Computed values

Within r²SCAN, RbNa2SbO4 [#23] (remark: doubtful) is found to have a harmonic mean of the directional hole effective masses of 3.460 m₀. Within HISS, a 2D slab of Mn3PtS8 [#166] (2 ML) is found to have a harmonic mean of the directional hole effective masses of 0.471 m₀ and a maximum local spin moment of 3.548 Bohr magnetons. Within vdW-DF-C09, half-Heusler HfPtPb [#216] is found to have a harmonic mean of the directional hole effective masses of 0.282 m₀. Within r2SCAN+D4, a 2D slab of MgAl2Se4 [#166] (1 ML) is found to have a harmonic mean of the directional hole effective masses of 0.585 m₀. YTaN2O [Pmc21] was studied in HSE06, where its harmonic mean of the directional hole effective masses equals 0.870 m₀, its polycrystalline shear modulus in the Voigt-Reuss-Hill approximation equals 74.02 GPa, its VRH-averaged elastic modulus E equals 195.8 GPa, its polycrystalline Poisson's ratio ν (Hill average) equals 0.323, its longitudinal sound velocity vl (polycrystalline) equals 5.926 km/s and its speed of sound (shear waves, polycrystal) equals 3.033 km/s. GaAlSSe2 [#9] was studied in MS1, where its harmonic mean of the directional hole effective masses equals 0.643 m₀. RbCdInI6 [#149] was studied in r²SCAN, where its harmonic mean of the directional hole effective masses equals 1.228 m₀, its polycrystalline shear modulus in the Voigt-Reuss-Hill approximation equals 4.57 GPa, its VRH-averaged elastic modulus E equals 12.08 GPa, its elastic constant C11 equals 25.12 GPa, its elastic constant C12 equals 12.13 GPa and its elastic constant C13 equals 8.11 GPa. SiSbSe3 [#148] was studied in TASK, where its harmonic mean of the directional hole effective masses equals 0.610 m₀. Within LDA, Ca3Y3P3Te2S [#8] (remark: doubtful: the gap is so narrow that the bands may be inverted) is found to have a harmonic mean of the directional hole effective masses of 0.340 m₀. Within PBEsol, In2SnBr2I2 [#12] is found to have a harmonic mean of the directional hole effective masses of 0.461 m₀, a polycrystalline shear modulus in the Voigt-Reuss-Hill approximation of 7.10 GPa, a VRH-averaged elastic modulus E of 18.81 GPa, a polycrystalline Poisson's ratio ν (Hill average) of 0.325 and a longitudinal sound velocity vl (polycrystalline) of 2.328 km/s. Within rSCAN, BaSbO3 [C2/m] (remark: doubtful) is found to have a harmonic mean of the directional hole effective masses of 0.608 m₀. Rb10CuAuO4Te2 [I4/mmm] was studied in PBEsol+D3(BJ) (remark: doubtful), where its harmonic mean of the directional hole effective masses equals 2.869 m₀. Within WC, ordered CsMg0.5Zn0.5AgS2 [#21] (remark: doubtful) is found to have a harmonic mean of the directional hole effective masses of 0.754 m₀. NaGaSe2 [#122] was studied in HSE06, where its harmonic mean of the directional hole effective masses equals 0.531 m₀. Within r²SCAN, NaCuF3 [#62] (remark: doubtful) is found to have a harmonic mean of the directional hole effective masses of 7.287 m₀. A 2D slab of MnC2O6 [#148] (1 ML) was studied in r²SCAN, where its harmonic mean of the directional hole effective masses equals 1.460 m₀ and its maximum local spin moment equals 2.699 Bohr magnetons. Within HLE16, CaAlAsO [#186] is found to have a harmonic mean of the directional hole effective masses of 0.383 m₀. Cs2AgBiI2Br4 [#139] was studied in r²SCAN, where its harmonic mean of the directional hole effective masses equals 0.339 m₀. Ca3MgS2O2 [Cmmm] was studied in mTASK, where its harmonic mean of the directional hole effective masses equals 1.064 m₀. Pb2CdS3 [#44] was studied in rev-vdW-DF2, where its harmonic mean of the directional hole effective masses equals 0.556 m₀. Within SOGGA, CsHg2InSe4 [#23] is found to have a harmonic mean of the directional hole effective masses of 1.454 m₀. LiLaO2 [P4/nmm] was studied in r²SCAN (remark: doubtful), where its harmonic mean of the directional hole effective masses equals 1.842 m₀. Within LDA, BaPbZr2O6 [#146] is found to have a harmonic mean of the directional hole effective masses of 1.391 m₀. Within r²SCAN, Cs2RuF2I3Br [#42] (remark: doubtful) is found to have a harmonic mean of the directional hole effective masses of 2.779 m₀.